formula  symmetry  case  theory  remark  square-wire resistivity at 295 K (5 nm wide) [μΩ cm]  square-wire resistivity at 295 K (10 nm wide) [μΩ cm]  square-wire resistivity at 295 K (20 nm wide) [μΩ cm]  square-wire resistivity at 295 K (50 nm wide) [μΩ cm]
CaAg2  Imma, #74  orientation-averaged, single crystal, diffuse surface scattering (p = 0)  r2SCAN + spin-orbit coupling + a Boltzmann size-effect model  not checked against measurements; its bulk resistivity comes from a calculation that missed its lab check  40.2  24.2  16.0  11.0
LiIr3  Imm2, #44  orientation-averaged, single crystal, diffuse surface scattering (p = 0)  r2SCAN + spin-orbit coupling + a Boltzmann size-effect model  not checked against measurements; its bulk resistivity comes from a calculation that missed its lab check  40.3  30.2  25.2  22.4